First-principles data

3-atom Zn cluster on α-SiO2(101) (cristobalite) with a surface F density of 4.9 nm⁻², most stable structure located, not reacted with the substrate
functional: r2SCAN+rVV10
remark: this method missed its lab check; the flat form isn't level
binding energy per atom against isolated adatoms (positive if bound): 0.13 eV
energy to detach one atom as an isolated adatom: 0.31 eV
energy per atom relative to the bulk metal: 1.42 eV
binding energy per atom against free atoms (positive if bound): 0.27 eV

Ru(EtCp)2 adsorbed on aminated monoclinic HfO2(001), with 3.8 bridging NH2 and 3.8 bridging OH per nm², 0.95 intact molecules per nm²
functional: ωB97M-V//r2SCAN+rVV10
remark: not checked against measurements; the surface is metastable, as it has a lower form
adsorption energy (negative if bound): -1.06 eV